| Formula | System | Functional | Wiberg bond order from B to the ligand's phenolic O | Wiberg bond index (WBI) between B and the hydroxo ligand |
|---|---|---|---|---|
| [B(C6H5O2)(OH)2] in water | trigonal planar, singlet, ligand bound by 1 phenolic O, protonated at phenolic O; ligand, in any protonation state: catecholate | ωB97M-V/SMD//B3LYP-D4 with no outer waters | 0.92 | 1.01 |